With rev-vdW-DF2, we obtain for Ti(NH2)Cl3(ads) → Ti(NH)Cl3(ads) + H(ads) on TiN(100) with mixed N/Ti termination a dTS(N-H), breaking bond of 1.41 angstrom, a magnitude of the imaginary vibrational wavenumber at the saddle point, slab kept rigid of 1456 cm-1, a net adsorbate charge at the transition state from Bader analysis of -0.75 e and an E_ZPE(TS) − E_ZPE(IS) of -0.17 eV.

With rev-vdW-DF2, we obtain for the reaction (CH3)3CNH2* → (CH3)3CNH* + H* on N-terminated ε-TaN(10-11) a dTS(N-H), breaking bond of 1.35 angstrom, a magnitude of the imaginary vibrational wavenumber at the saddle point, slab kept rigid of 1357 cm-1, a net adsorbate charge at the transition state from Bader analysis of -0.33 e and an E_ZPE(TS) − E_ZPE(IS) of -0.19 eV.

Calculations on the reaction Mo(N(CH3)2)(NH2)* → Mo(HN(CH3)2)(NH)* on Mo/N-terminated β-Mo2N(001) with rev-vdW-DF2 yield a dTS(N-H), breaking bond of 1.30 angstrom, a N···H distance in the TS geometry (bond making) of 1.35 angstrom, a magnitude of the imaginary vibrational wavenumber at the saddle point, slab kept rigid of 1519 cm-1, a net adsorbate charge at the transition state from Bader analysis of -0.20 e and an E_ZPE(TS) − E_ZPE(IS) of -0.15 eV.